DFT results

[TASK on r2SCAN geometries] Ga:MgZnO₂ (Pmc2₁) at [Ga] = 6.6×10²⁰ cm⁻³, i.e. 3.12% of the Zn sites, ordered alloy supercell, periodic charge-neutral doping, pristine r2SCAN lattice constants, SOC not included (remark: not checked against measurements): ΔE_VBM (doped minus undoped, host cores aligned) = -0.007 eV, remaining spectral weight at the top of the valence band = 94 %, proportion of the VBM wavefunction residing on Ga = 0.0 %, host-core-aligned shift of the conduction band minimum (CBM) with doping = -0.105 eV, band-unfolding weight of the CBM state = 99 %, percentage contribution of gallium to the conduction band minimum (CBM) = 2.8 %